Simulation summary

With GGA-PBEsol, we obtain for LiNaSO4 (I-4) a total (electronic + ionic) dielectric constant of 4.6.